* low-density amorphous InGaZnO4 (5.24 g/cm³), O atom (neighbours Ga at 1.80 Å (which has 4 O), Zn at 1.91 Å (2 O), In at 2.12 Å (5 O); 3.22 Å from the defect) at an O vacancy (charge 0; the missing O was bonded to 2 In, 1 Ga and 1 Zn; nearest metals Ga at 1.6 Å, Zn at 1.7 Å, In at 2.5 Å, In at 3.2 Å and Ga at 3.8 Å), spectral broadening 1 eV, measured ZnO peak used as the energy calibration standard: r²SCAN with a full core hole (remark: not checked against measurements; a learned potential made the glass) absolute height of the 1st of 3 peaks in the oxygen K-edge absorption spectrum 1.03 Mb, O K-edge XANES peak height (absolute cross section, 2nd of 3 peaks) 0.72 Mb, oxygen K-edge X-ray absorption cross section at peak 3 of 3 0.50 Mb
* amorphous In-Ga-Zn-O (In:Ga:Zn = 1:3:6), O atom (neighbours Ga at 1.83 Å (which has 4 O), Zn at 1.92 Å (4 O), Zn at 1.93 Å (4 O)), pristine structure from quench run 8, 1 eV line broadening, absolute energy scale set by the measured peak of ZnO: r²SCAN with half a core hole (remark: not checked against measurements; a learned potential made the glass) absolute height of the 1st of 3 peaks in the oxygen K-edge absorption spectrum 1.09 Mb, O K-edge XANES peak height (absolute cross section, 2nd of 3 peaks) 1.17 Mb, oxygen K-edge X-ray absorption cross section at peak 3 of 3 0.50 Mb
* a-In-Zn-O (cation ratio In:Zn = 2:1), O atom (neighbours Zn at 1.97 Å (which has 4 O), Zn at 2.02 Å (5 O), In at 2.13 Å (6 O), In at 2.17 Å (6 O)), pristine structure from quench run 5, 1 eV line broadening, absolute energy scale set by the measured peak of ZnO: r²SCAN with a full core hole (remark: not checked against measurements; a learned potential made the glass) absolute height of the 1st of 3 peaks in the oxygen K-edge absorption spectrum 0.99 Mb, O K-edge XANES peak height (absolute cross section, 2nd of 3 peaks) 0.92 Mb, oxygen K-edge X-ray absorption cross section at peak 3 of 3 0.48 Mb
* a-In-Zn-O (cation ratio In:Zn = 1:2), O atom (neighbours Zn at 1.92 Å (which has 4 O), Zn at 1.92 Å (4 O), Zn at 2.01 Å (4 O), Zn at 2.20 Å (4 O)), pristine structure from quench run 3, 1 eV line broadening, absolute energy scale set by the measured peak of ZnO: r²SCAN with a full core hole (remark: not checked against measurements; a learned potential made the glass) peak photoabsorption cross section in the single-peaked O K-edge spectrum 1.31 Mb